First-principles data

[rMS-RPBEl] TaNi4Al5 [P4/mmm]: DOS within ~0.2 eV of E_F = 0.404 states/eV per atom
[LDA (VWN)] Pd4Ag5 [C2/m], +1.5% biaxial strain in the (001) plane: DOS within ~0.2 eV of E_F = 0.394 states/eV per atom
[AM05] HfGaIr2 [Fm-3m]: DOS within ~0.2 eV of E_F = 1.010 states/eV per atom, Fermi-surface average of v_F = 2.662 10⁵ m/s
[DFT-PBEsol] Hf2O3 [C2/m], +1.5% uniaxial strain along [010], other dimensions held: DOS within ~0.2 eV of E_F = 0.377 states/eV per atom, E_strain = 2.488 meV atom⁻¹, uniaxial stress (+ tensile, − compressive) = 4.061 GPa
[DFT-PBEsol] K4Au4SnPb [C2]: DOS within ~0.2 eV of E_F = 0.289 states/eV per atom
[optB88-vdW] HfZrSe2Te2 [C2/m]: DOS within ~0.2 eV of E_F = 0.143 states/eV per atom
[DFT-HSE06] BaCo3Ni2 [P6/mmm] (remark: doubtful: the cell isn't fully relaxed): DOS within ~0.2 eV of E_F = 0.334 states/eV per atom, spin polarisation of the electronic states near the Fermi level = -41.25 %, maximum local spin moment = 2.083 μ_B
[DFT-r2SCAN] TiWPtSi3 [Amm2]: DOS within ~0.2 eV of E_F = 0.538 states/eV per atom
[DFT-r2SCAN] Zr2GaB [R-3m], +0.5% biaxial strain in the (11-20) plane: DOS within ~0.2 eV of E_F = 0.440 states/eV per atom, Fermi-surface average of v_F = 4.911 10⁵ m/s, E_strain = 0.577 meV atom⁻¹, half-trace of the in-plane stress tensor (compression negative) = 1.071 GPa
[mBEEF] Mg2Ir2Ga3 [C2/m], +2.4% biaxial strain in the (001) plane, other dimensions held: DOS within ~0.2 eV of E_F = 0.385 states/eV per atom
[SCAN] TiNi4Au [F-43m], at 7.5 GPa: DOS within ~0.2 eV of E_F = 0.590 states/eV per atom
[DFT (LDA)] V3GeN [Cmcm]: DOS within ~0.2 eV of E_F = 0.774 states/eV per atom